{"compound": "OH-terminated α-cristobalite SiO2(101) with 4.9 OH nm⁻² as single silanols", "system": "reaction Ta-O-H* + LaCp3 → Ta-O-La(C5H5)2* + CpH (next cycle's ligand exchange; following O-H* + TaCl5 → O-TaCl4* + HCl and then O-TaCl4* + H2O → O-TaCl3(OH)* + HCl and then O-TaCl3(OH)* + H2O → O-TaCl2(OH)2* + HCl and then O-TaCl2(OH)2* + H2O → O-TaCl(OH)3* + HCl and then O-TaCl(OH)3* + H2O → O-Ta(OH)4* + HCl; the grafted Ta is bonded to one O and one OH of the surface), 1.63 nm² cell", "method": "rev-vdW-DF2//r²SCAN+rVV10", "remark": "not checked against measurements", "binding energy of the reactant to the surface (negative if bound) [eV]": -1.44, "energy of reaction ΔE_r (reactants and products both separated) [eV]": -0.85, "reaction energy ΔE at the best site sampled, with reactants and products at infinite separation [eV]": -1.20, "reaction energy ΔE_r before product desorption, referenced to the separated reactants [eV]": -1.55, "E_des of the gas-phase product [eV]": 0.70}